crystal & system & method & remark & result \\
\hline
Mg in place of Al at the 180° domain wall on (10-10) in wurtzite AlN & the zigzag inversion boundary IDB*, at +2% biaxial strain across the polar axis, charge -1, one defect per 93 Å² of wall, wall moving held flat & r2SCAN+rVV10 & not checked against measurements; uncorrected for its images' field, which can attract the wall & easier-direction activation barrier for a domain-wall step across the defect 2.397 eV; energy barrier for the domain wall to step through the defect in the harder direction 2.607 eV; overall energy barrier for the domain wall to pass the defect, easier direction 2.651 eV; maximum cumulative energy rise as the domain wall passes the defect, harder direction 2.676 eV \\
O-bound H⁺ at the 180° DW on (100) in o-Hf0.5Zr0.5O2 (Pca2_1) & with the tetragonal pattern reversed and the polar layers in register, cations ordered in planes that alternate along c, charge +1, defect at (0.25, 0.75, 0.25) of the non-polar parent's cell, 3-fold O site, one defect per 51 Å² of wall, wall moving with oxygen crossing the cation plane & PBEsol on r2SCAN+rVV10 geometries & not checked against measurements; uncorrected for its images' field, which can attract the wall & easier-direction activation barrier for a domain-wall step across the defect 0.015 eV; energy barrier for the domain wall to step through the defect in the harder direction 0.219 eV; overall energy barrier for the domain wall to pass the defect, easier direction 0.455 eV; maximum cumulative energy rise as the domain wall passes the defect, harder direction 0.470 eV \\
Zr_Al at the 180° (11-20) domain wall in wurtzite AlN & the armchair inversion boundary, charge +1, one defect per 107 Å² of wall, wall moving held flat & r2SCAN on r2SCAN+rVV10 geometries & not checked against measurements; uncorrected for its images' field, which can attract the wall & easier-direction activation barrier for a domain-wall step across the defect 1.746 eV; energy barrier for the domain wall to step through the defect in the harder direction 1.747 eV; overall energy barrier for the domain wall to pass the defect, easier direction 2.094 eV; maximum cumulative energy rise as the domain wall passes the defect, harder direction 2.098 eV \\
V_O at the 180° (010) domain wall in orthorhombic Pca2_1 Hf0.5Zr0.5O2 & with the tetragonal pattern reversed and the polar layers in register, which is locally Pbca, cations ordered in planes that alternate along c, charge +2, defect at (0.25, 0.25, 0.25) of the non-polar parent's cell, 4-fold O site, one defect per 53 Å² of wall, wall moving with oxygen crossing the cation plane & r2SCAN on r2SCAN+rVV10 geometries & not checked against measurements; uncorrected for its images' field, which can attract the wall & easier-direction activation barrier for a domain-wall step across the defect 1.267 eV; energy barrier for the domain wall to step through the defect in the harder direction 1.289 eV; overall energy barrier for the domain wall to pass the defect, easier direction 1.284 eV; maximum cumulative energy rise as the domain wall passes the defect, harder direction 1.354 eV \\
Al_Zr + V_O complex at the (010)-plane 180° domain wall in Pca2₁ orthorhombic ZrO2 & with the tetragonal pattern reversed and the polar layers in register, which is locally Pbca, charge +1, defect at (0, 0, 0) and (-0.25, -0.25, 0.25) of the non-polar parent's cell, 3-fold O site, one defect per 54 Å² of wall, wall moving with oxygen crossing the cation plane & HSE06 on r2SCAN+rVV10 geometries & not checked against measurements; uncorrected for its images' field, which can attract the wall & easier-direction activation barrier for a domain-wall step across the defect 0.456 eV; energy barrier for the domain wall to step through the defect in the harder direction 0.476 eV; overall energy barrier for the domain wall to pass the defect, easier direction 1.031 eV; maximum cumulative energy rise as the domain wall passes the defect, harder direction 1.075 eV \\
O_N at the 180° (21-30) domain wall in wurtzite GaN & an IDB* with a kink every 2½ cells, whose step moves those kinks, charge +1, one defect per 87 Å² of wall & PBEsol on r2SCAN+rVV10 geometries & not checked against measurements; uncorrected for its images' field, which can attract the wall & easier-direction activation barrier for a domain-wall step across the defect 0.925 eV; energy barrier for the domain wall to step through the defect in the harder direction 0.926 eV; overall energy barrier for the domain wall to pass the defect, easier direction 1.285 eV; maximum cumulative energy rise as the domain wall passes the defect, harder direction 1.314 eV \\
V_O at the 180° (010) domain wall in orthorhombic Pca2_1 HfO2 & with the tetragonal pattern reversed and the polar layers in register, which is locally Pbca, charge +1, defect at (0.25, 0.25, 0.25) of the non-polar parent's cell, 4-fold O site, one defect per 53 Å² of wall, wall moving with oxygen crossing the cation plane & r2SCAN+rVV10 & not checked against measurements; uncorrected for its images' field, which can attract the wall & easier-direction activation barrier for a domain-wall step across the defect 1.025 eV; energy barrier for the domain wall to step through the defect in the harder direction 1.063 eV; overall energy barrier for the domain wall to pass the defect, easier direction 1.086 eV; maximum cumulative energy rise as the domain wall passes the defect, harder direction 1.087 eV \\
a vacancy of O at the 180° domain wall on (100) in tetragonal PbTiO3 & with a and b clamped to SrTiO3, charge +2, defect at (0, 0.5, 0.5) of the non-polar parent's cell, one defect per 65 Å² of wall, wall moving held flat & HSE06 on r2SCAN+rVV10 geometries & not checked against measurements; uncorrected for its images' field, which can attract the wall; may not be converged with the cell's length & easier-direction activation barrier for a domain-wall step across the defect 0.313 eV; energy barrier for the domain wall to step through the defect in the harder direction 0.556 eV; overall energy barrier for the domain wall to pass the defect, easier direction 0.743 eV; maximum cumulative energy rise as the domain wall passes the defect, harder direction 0.744 eV \\
S_N at the 180° (11-20) domain wall in wurtzite AlN & the armchair inversion boundary, charge +1, one defect per 107 Å² of wall, wall moving held flat & r2SCAN+rVV10 & not checked against measurements; uncorrected for its images' field, which can attract the wall & easier-direction activation barrier for a domain-wall step across the defect 2.015 eV; energy barrier for the domain wall to step through the defect in the harder direction 2.015 eV; overall energy barrier for the domain wall to pass the defect, easier direction 2.338 eV; maximum cumulative energy rise as the domain wall passes the defect, harder direction 2.338 eV \\
Nb_Zr at the 180° domain wall on (010) in polar orthorhombic ZrO2 (space group Pca2_1) & with the tetragonal pattern reversed and the polar layers in register, which is locally Pbca, charge +1, defect at (0, 0, 0) of the non-polar parent's cell, one defect per 54 Å² of wall, wall moving with oxygen crossing the cation plane & r2SCAN on r2SCAN+rVV10 geometries & not checked against measurements; uncorrected for its images' field, which can attract the wall & easier-direction activation barrier for a domain-wall step across the defect 0.718 eV; energy barrier for the domain wall to step through the defect in the harder direction 0.724 eV; overall energy barrier for the domain wall to pass the defect, easier direction 0.803 eV; maximum cumulative energy rise as the domain wall passes the defect, harder direction 0.804 eV \\
Al in place of Hf at the 180° domain wall on (010) in polar orthorhombic (Pca21) HfO2 & with the tetragonal pattern reversed and the polar layers in register, which is locally Pbca, charge -1, defect at (0, 0, 0) of the non-polar parent's cell, one defect per 53 Å² of wall, wall moving with oxygen staying in its cation tetrahedron & r2SCAN+rVV10 & not checked against measurements; uncorrected for its images' field, which can attract the wall & easier-direction activation barrier for a domain-wall step across the defect 1.799 eV; energy barrier for the domain wall to step through the defect in the harder direction 2.035 eV; overall energy barrier for the domain wall to pass the defect, easier direction 2.135 eV; maximum cumulative energy rise as the domain wall passes the defect, harder direction 2.135 eV \\
Sr in place of Zn at the 180° domain wall on (21-30) in wurtzite ZnO & an IDB* with a kink every 2½ cells, whose step moves those kinks, charge 0, one defect per 89 Å² of wall & r2SCAN+rVV10 & not checked against measurements & easier-direction activation barrier for a domain-wall step across the defect 0.378 eV; energy barrier for the domain wall to step through the defect in the harder direction 0.391 eV; overall energy barrier for the domain wall to pass the defect, easier direction 0.692 eV; maximum cumulative energy rise as the domain wall passes the defect, harder direction 0.710 eV; domain-wall propagation barrier in the absence of the defect, at equal wall area 0.491 eV \\
a proton bound to O at the 180° domain wall on (100) in tetragonal PbTiO3 & with a and b clamped to SrTiO3, charge +1, defect at (0, 0.5, 0.5) of the non-polar parent's cell, one defect per 65 Å² of wall, wall moving held flat & HSE06 on r2SCAN+rVV10 geometries & not checked against measurements; uncorrected for its images' field, which can attract the wall; may not be converged with the cell's length & easier-direction activation barrier for a domain-wall step across the defect 0.341 eV; energy barrier for the domain wall to step through the defect in the harder direction 0.521 eV; overall energy barrier for the domain wall to pass the defect, easier direction 0.623 eV; maximum cumulative energy rise as the domain wall passes the defect, harder direction 0.630 eV \\
Ti-site Fe dopant–oxygen vacancy complex at the 180° (100) domain wall in tetragonal PbTiO3 & with a and b clamped to SrTiO3, charge +1, defect at (0.5, 0.5, 0.5) and (0.5, 0, 0.5) of the non-polar parent's cell, one defect per 65 Å² of wall, wall moving held flat & LDA on r2SCAN+rVV10 geometries & not checked against measurements; uncorrected for its images' field, which can attract the wall; may not be converged with the cell's length & easier-direction activation barrier for a domain-wall step across the defect 0.259 eV; energy barrier for the domain wall to step through the defect in the harder direction 0.262 eV; overall energy barrier for the domain wall to pass the defect, easier direction 0.644 eV; maximum cumulative energy rise as the domain wall passes the defect, harder direction 0.648 eV \\
Cr_Al at the 180° (10-10) domain wall in wurtzite AlN & the zigzag inversion boundary IDB*, charge 0, one defect per 93 Å² of wall, wall moving held flat & r2SCAN on r2SCAN+rVV10 geometries & not checked against measurements & easier-direction activation barrier for a domain-wall step across the defect 2.824 eV; energy barrier for the domain wall to step through the defect in the harder direction 3.093 eV; overall energy barrier for the domain wall to pass the defect, easier direction 3.376 eV; maximum cumulative energy rise as the domain wall passes the defect, harder direction 3.377 eV; domain-wall propagation barrier in the absence of the defect, at equal wall area 3.110 eV \\
interstitial proton bonded to oxygen at a (21-30)-oriented 180° domain wall of wurtzite ZnO & an IDB* with a kink every 2½ cells, whose step moves those kinks, charge +1, one defect per 89 Å² of wall & r2SCAN on r2SCAN+rVV10 geometries & not checked against measurements; the defect partly reverses its neighbours; uncorrected for its images' field, which can attract the wall & easier-direction activation barrier for a domain-wall step across the defect 0.594 eV; energy barrier for the domain wall to step through the defect in the harder direction 0.596 eV; overall energy barrier for the domain wall to pass the defect, easier direction 0.863 eV; maximum cumulative energy rise as the domain wall passes the defect, harder direction 0.909 eV \\
Si_Al at the 180° (11-20) domain wall in wurtzite AlN & the armchair inversion boundary, charge +1, one defect per 107 Å² of wall, wall moving held flat & PBEsol on r2SCAN+rVV10 geometries & not checked against measurements; uncorrected for its images' field, which can attract the wall & easier-direction activation barrier for a domain-wall step across the defect 2.417 eV; energy barrier for the domain wall to step through the defect in the harder direction 2.417 eV; overall energy barrier for the domain wall to pass the defect, easier direction 2.427 eV; maximum cumulative energy rise as the domain wall passes the defect, harder direction 2.428 eV \\
nitrogen vacancy located in the (21-30) 180° domain wall of wurtzite-structure AlN & an IDB* with a kink every 2½ cells, whose step moves those kinks, charge +1, one defect per 82 Å² of wall & r2SCAN+rVV10 & not checked against measurements; uncorrected for its images' field, which can attract the wall & easier-direction activation barrier for a domain-wall step across the defect 0.627 eV; energy barrier for the domain wall to step through the defect in the harder direction 0.628 eV; overall energy barrier for the domain wall to pass the defect, easier direction 1.257 eV; maximum cumulative energy rise as the domain wall passes the defect, harder direction 1.291 eV \\
B_Ga at the 180° (21-30) domain wall in wurtzite GaN & an IDB* with a kink every 2½ cells, whose step moves those kinks, charge 0, one defect per 87 Å² of wall & PBEsol on r2SCAN+rVV10 geometries & not checked against measurements & easier-direction activation barrier for a domain-wall step across the defect 1.041 eV; energy barrier for the domain wall to step through the defect in the harder direction 1.042 eV; overall energy barrier for the domain wall to pass the defect, easier direction 1.343 eV; maximum cumulative energy rise as the domain wall passes the defect, harder direction 1.343 eV; domain-wall propagation barrier in the absence of the defect, at equal wall area 1.095 eV \\
Gd_Hf at the 180° domain wall on (100) in polar orthorhombic Hf0.5Zr0.5O2 (space group Pca2_1) & with the tetragonal pattern kept and the polar layers in register, cations ordered in planes that alternate along c, charge -1, defect at (0, 0, 0) of the non-polar parent's cell, one defect per 51 Å² of wall, wall moving with oxygen staying in its cation tetrahedron & r2SCAN on r2SCAN+rVV10 geometries & not checked against measurements; the fixed cell favours places midway through a step; depends on the cell's width; uncorrected for its images' field, which can attract the wall & easier-direction activation barrier for a domain-wall step across the defect 0.019 eV; energy barrier for the domain wall to step through the defect in the harder direction 0.019 eV; overall energy barrier for the domain wall to pass the defect, easier direction 0.363 eV; maximum cumulative energy rise as the domain wall passes the defect, harder direction 0.377 eV \\
Sc_Al at the 180° (10-10) domain wall in wurtzite AlN & the zigzag inversion boundary IDB*, at -2% biaxial strain across the polar axis, charge 0, one defect per 92 Å² of wall, wall moving held flat & r2SCAN+rVV10 & not checked against measurements & easier-direction activation barrier for a domain-wall step across the defect 3.874 eV; energy barrier for the domain wall to step through the defect in the harder direction 3.931 eV; overall energy barrier for the domain wall to pass the defect, easier direction 3.937 eV; maximum cumulative energy rise as the domain wall passes the defect, harder direction 3.959 eV; domain-wall propagation barrier in the absence of the defect, at equal wall area 3.814 eV \\
Al_Zn at the 180° (11-20) domain wall in wurtzite ZnO & the armchair inversion boundary, charge +1, one defect per 116 Å² of wall, wall moving held flat & LDA on r2SCAN+rVV10 geometries & not checked against measurements; uncorrected for its images' field, which can attract the wall & easier-direction activation barrier for a domain-wall step across the defect 1.093 eV; energy barrier for the domain wall to step through the defect in the harder direction 1.094 eV; overall energy barrier for the domain wall to pass the defect, easier direction 1.106 eV; maximum cumulative energy rise as the domain wall passes the defect, harder direction 1.106 eV \\
B_Hf at the 180° domain wall on (010) in polar orthorhombic Hf0.5Zr0.5O2 (space group Pca2_1) & with the tetragonal pattern reversed and the polar layers in register, which is locally Pbca, cations ordered in planes that alternate along c, charge -1, defect at (0, 0, 0) of the non-polar parent's cell, one defect per 53 Å² of wall, wall moving with oxygen crossing the cation plane & PBEsol on r2SCAN+rVV10 geometries & not checked against measurements; an upper bound; uncorrected for its images' field, which can attract the wall & easier-direction activation barrier for a domain-wall step across the defect 1.928 eV; energy barrier for the domain wall to step through the defect in the harder direction 1.952 eV; overall energy barrier for the domain wall to pass the defect, easier direction 1.973 eV; maximum cumulative energy rise as the domain wall passes the defect, harder direction 1.975 eV \\
La_Hf at the 180° domain wall on (010) in polar orthorhombic HfO2 (space group Pca2_1) & with the tetragonal pattern kept and the polar layers in register, charge -1, defect at (0, 0, 0) of the non-polar parent's cell, one defect per 106 Å² of wall, wall moving with oxygen staying in its cation tetrahedron & r2SCAN on r2SCAN+rVV10 geometries & not checked against measurements; uncorrected for its images' field, which can attract the wall & easier-direction activation barrier for a domain-wall step across the defect 0.199 eV; energy barrier for the domain wall to step through the defect in the harder direction 0.616 eV; overall energy barrier for the domain wall to pass the defect, easier direction 0.786 eV; maximum cumulative energy rise as the domain wall passes the defect, harder direction 0.934 eV \\